Computed values

## Ac2CoMnO6 (space group C2/m)
r2SCAN+U fit to orders results
magnon bandwidth from energy mapping: 172 meV
paramagnetic Curie temperature θp by total-energy mapping of magnetic orders: 494 K
spin wave stiffness coefficient from exchange constants fitted to spin configurations: 222 meV Å²

## Rb3Mn2Br7 (space group I4/mmm)
r2SCAN+U+rVV10 fit to orders results
magnon bandwidth from energy mapping: 10 meV
paramagnetic Curie temperature θp by total-energy mapping of magnetic orders: -139 K
spin-wave velocity vsw from exchange constants fitted to different magnetic orders: 5.6 km/s

## NiCrF6 (space group R-3)
r2SCAN+U fit to orders results
magnon bandwidth from energy mapping: 17 meV
paramagnetic Curie temperature θp by total-energy mapping of magnetic orders: -52 K

## CoTlBr3 (space group R-3c, #167)
r2SCAN+rVV10 fit to orders results
magnon bandwidth from energy mapping: 83 meV
paramagnetic Curie temperature θp by total-energy mapping of magnetic orders: -607 K
spin-wave velocity vsw from exchange constants fitted to different magnetic orders: 37.6 km/s

## Mn2VO6 (space group P42/mnm), transition: Curie
r2SCAN+U fit to orders results
magnon bandwidth from energy mapping: 319 meV
spin wave stiffness coefficient from exchange constants fitted to spin configurations: 66 meV Å²

## CoRbO2 (space group I-42d, #122)
r2SCAN+U+rVV10 fit to orders results
magnon bandwidth from energy mapping: 147 meV
paramagnetic Curie temperature θp by total-energy mapping of magnetic orders: -1452 K
spin-wave velocity vsw from exchange constants fitted to different magnetic orders: 46.1 km/s

## CsCoF4 (space group P4/mbm)
r2SCAN+U fit to orders results
magnon bandwidth from energy mapping: 53 meV
paramagnetic Curie temperature θp by total-energy mapping of magnetic orders: -421 K
spin-wave velocity vsw from exchange constants fitted to different magnetic orders: 21.7 km/s
mean-field Néel temperature T_N from energy mapping: 407 K

## MnNiRb2Cl6 (space group P4/mmm, #123)
r2SCAN+U fit to orders results
magnon bandwidth from energy mapping: 108 meV
paramagnetic Curie temperature θp by total-energy mapping of magnetic orders: -236 K
spin-wave velocity vsw from exchange constants fitted to different magnetic orders: 13.3 km/s
mean-field Néel temperature T_N from energy mapping: 342 K

## Cs2CoCl5 (space group P4/mmm)
r2SCAN+U+rVV10 fit to orders results
magnon bandwidth from energy mapping: 53 meV
paramagnetic Curie temperature θp by total-energy mapping of magnetic orders: -205 K
spin-wave velocity vsw from exchange constants fitted to different magnetic orders: 40.1 km/s

## Ba2FeO4 (space group Cmce)
r2SCAN+U fit to orders results
magnon bandwidth from energy mapping: 114 meV
paramagnetic Curie temperature θp by total-energy mapping of magnetic orders: 354 K

## o-dysprosium manganite
r2SCAN+U fit to orders results
magnon bandwidth from energy mapping: 42 meV
paramagnetic Curie temperature θp by total-energy mapping of magnetic orders: 155 K
spin wave stiffness coefficient from exchange constants fitted to spin configurations: 35 meV Å²